Calculated properties

We ran MACE-MPA-0 (machine-learned potential) on tetragonal AlAuTa<sub>2</sub> (P4/mmm, #123) and found that its polycrystalline shear modulus in the Voigt-Reuss-Hill approximation is 62.22 GPa, its polycrystalline Young's modulus (Hill) is 167.6 GPa, its elastic stiffness c11 is 301.1 GPa, its elastic stiffness c12 is 123.3 GPa, its elastic stiffness c13 is 142.4 GPa and its elastic stiffness c33 is 229.5 GPa. When the neutral point defect V<sub>Pt</sub> (site 1 of 3) in trigonal Pt<sub>3</sub>SnSSe<sub>7</sub> (P3m1, #156) (36-atom host supercell, chemical potentials taken from the elemental phases) is calculated with MACE-MPA-0 (machine-learned potential) (remark: doubtful: it includes the strain energy of another functional's geometry), the energy of formation is 2.9 eV.